DFT results

1. AgCuCdSiTe4 in I-4: DFT-PBEsol (remark: without LO-TO splitting) maximum zone-center phonon frequency (no LO-TO splitting) 343 cm^-1
2. ZrTaSi in I4/mmm: GAM DOS near EF (about ±0.4 eV) 0.472 states/eV per atom
3. Co2FeAl in Fm-3m, -1.2% strain applied along the [001] axis: DFT-PBEsol calculated VBM–CBM gap 0.00 eV
4. Ga6PAs5 in P-4m2, on the lattice of Al6PAs5: DFT (LDA) calculated minimum direct energy gap 0.429 eV
5. MgHg4SeTe4 in Imm2: DFT (r2SCAN) calculated VBM–CBM gap 0.00 eV
6. CSi4 in R-3m: PET-OMat-S (machine-learned potential) mean atomic volume 16.1 Å^3/atom
7. TaAgGe2 in P4/nmm: TM E_form -0.15 eV per atom
8. Cu2ZnSnSe2S2 in Fmm2, 1 + 1 superlattice: DFT-PBEsol lattice thermal conductivity at 300 K, averaged over x, y and z 8.803 W/m·K, lattice thermal conductivity (κxx + κyy + κzz)/3 at 300 K with one isotope per element 8.948 W/m·K
9. SnPb5Se6 in P-31m: optPBE-vdW mean atomic volume 30.5 Å^3/atom
10. Co5Pt in Cmmm: TM magnetic moment per atom 1.51 μB/atom
11. In2Ga2NAs3 in Cm: DFT-PBEsol lowest zone-centre optic mode frequency (negative when imaginary) 39.01 cm^-1
12. Ca2PbSnO6 in P2_1/c: DFT (r2SCAN) low-frequency dielectric constant 22.8